DFT results

## KVO2(IO3)2·H2O in P212121
r2SCAN results
E<sub>g</sub> (r2SCAN, no SOC): 3.32 eV

## cubic LiZrIrSn in F-43m
r2SCAN results
closest Li–Sn contact distance: 2.80 Å
closest Li–Zr contact distance: 2.80 Å
closest Zr–Ir contact distance: 2.80 Å

## LiSc2SbO6 in R3, 121Sb Mössbauer spectrum
r2SCAN results
Sb isomer shift δ (vs. InSb): 8.00 mm/s
Sb quadrupole coupling constant: -0.51 mm/s
V<sub>zz</sub>(Sb): 1.16 ×10²¹ V/m²
EFG asymmetry (Sb): 0.00

## tetragonal CaV<sub>2</sub>Ru<sub>3</sub> in P4/mmm
r2SCAN results
worst-axis ρ<sub>0λ</sub>: 20.7 ×10⁻¹⁶ Ω m²

## hexagonal Zr<sub>6</sub>MnSn<sub>2</sub> in P-62m
r2SCAN results
E<sub>f</sub>: -0.38 eV atom⁻¹

## La2NiGeN in P21/m
r2SCAN results
occupation n_4s per Ge atom: 1.4
DOS-weighted average of E − E<sub>F</sub> over occupied Ge 4s states: -8.12 eV
occupation n_4p per Ge atom: 3.1
DOS-weighted average of E − E<sub>F</sub> over occupied Ge 4p states: -1.74 eV
occupation n_2p per N atom: 4.0
DOS-weighted average of E − E<sub>F</sub> over occupied N 2p states: -3.23 eV

## orthorhombic Ba<sub>2</sub>SnSb<sub>2</sub> in Cmc2<sub>1</sub>
r2SCAN+rVV10 results
E(VB) − E(VB−1): 0.44 eV

## Pd3As in I-4
r2SCAN results
remark: metallic, and in good metals electrons carry most of the heat
B/G ratio: 6.69
longitudinal sound velocity: 4.29 km s⁻¹
shear sound velocity: 1.51 km s⁻¹
mean sound velocity v<sub>m</sub>: 1.72 km s⁻¹
Debye temperature: 206 K
lower limit of lattice thermal conductivity: 0.66 W/(m·K)

## orthorhombic YP<sub>5</sub>O<sub>14</sub>
r2SCAN shifted to the HSE06 gap results
long-wavelength index of refraction: 1.61
clamped-ion dielectric permittivity ε(∞): 2.59
real refractive index (589 nm): 1.62
birefringence Δn at long wavelengths: 0.022
birefringence Δn at 589 nm: 0.023
Abbe's number: 80

## orthorhombic CeTe<sub>2</sub>S in Cmcm
r2SCAN+rVV10 results
density of states at the Fermi level with spin-orbit coupling: 0.24 per eV per atom

## trigonal TaHSe in P-3m1
HSE06 results
calculated E<sub>g</sub>^SOC: 0.00 eV

## orthorhombic CuAuSn<sub>2</sub>Se<sub>4</sub> in Fmm2
r2SCAN+rVV10 results
cell volume per atom: 24.5 Å³/atom

## orthorhombic TiW in Pmmn
r2SCAN results
density of states at the Fermi level with spin-orbit coupling: 1.02 per eV per atom
cohesive energy with SOC: 6.12 eV atom⁻¹

## Al4SiO8 in C2/m
GW (G0W0@r2SCAN) results
calculated minimum direct band gap: 8.22 eV
Z(VBM): 0.81
Z(CBM): 0.86
experimental value: Al4SiO8 (mullite, Pbam): band gap = 7.7 eV (single crystal, electron energy loss)

## rhombohedral Cs<sub>3</sub>NbTeS<sub>3</sub> in R3m
r2SCAN+rVV10 results
m* of holes parallel to the (001) plane: 24 m_0
c-axis hole effective mass: 19 m_0

## monoclinic La<sub>3</sub>Au<sub>2</sub>As<sub>4</sub> in C2/m
r2SCAN+rVV10 results
single-crystal elastic constant C46: 8.3 GPa

## tetragonal Cu<sub>2</sub>Au<sub>6</sub>Ga in P4<sub>2</sub>/mnm
r2SCAN results
PDOS(E<sub>F</sub>) of copper 3d orbitals per eV per atom of Cu: 0.12
PDOS(E<sub>F</sub>) of gold 5d orbitals per eV per atom of Au: 0.095
PDOS(E<sub>F</sub>) of gallium 4s orbitals per eV per atom of Ga: 0.12
PDOS(E<sub>F</sub>) of gallium 4p orbitals per eV per atom of Ga: 0.47

## monoclinic KCaBO<sub>3</sub> in C2/m
r2SCAN shifted to the HSE06 gap results
RI at 589 nm (43° from the c axis): 1.60
refractive index for 589 nm light polarised parallel to the b-axis: 1.66
index of refraction at 589 nm along a principal axis tilted 31° from a: 1.66

## tetragonal K<sub>2</sub>CaMgBi<sub>2</sub> in P-4m2
r2SCAN+rVV10 results
closest Ca–Bi contact distance: 3.11 Å
closest Mg–Bi contact distance: 3.11 Å
closest K–Bi contact distance: 3.63 Å

## monoclinic CsKZrS<sub>3</sub> in C2/c
r2SCAN+rVV10 results
conduction-band effective mass at 6° from [10−1]: 1.2 m_0
conduction-band effective mass at 2° from [101]: 3.0 m_0
electron mass parallel to the b-axis: 4.7 m_0

## hexagonal Y<sub>3</sub>O in P6<sub>3</sub>22
r2SCAN results
cell volume per atom: 23.4 Å³/atom

## chalcopyrite-type ZnGeP<sub>2</sub>
r2SCAN results
Ge quadrupolar coupling constant C<sub>Q</sub> (absolute value): 0.106 MHz
highest-frequency Ge NQR line: 0.018 MHz
V<sub>zz</sub>(P): -7.42 ×10²¹ V/m²
EFG asymmetry (P): 0.79

## Sr2LaGaSe5 in Cmc21
r2SCAN+rVV10 results
band gap pressure coefficient: -16.9 meV/GPa
calculated slope of E<sub>g</sub> versus the natural logarithm of volume: 0.69 eV
calculated direct-gap volume deformation potential a<sub>V</sub>: 0.69 eV
bulk modulus: 41.2 GPa

## Sc6IrSb2 in P-62m
r2SCAN results
average volume of scandium atoms by Bader partitioning: 13.5 Å3
average volume of iridium atoms by Bader partitioning: 40.8 Å3
average volume of antimony atoms by Bader partitioning: 40.0 Å3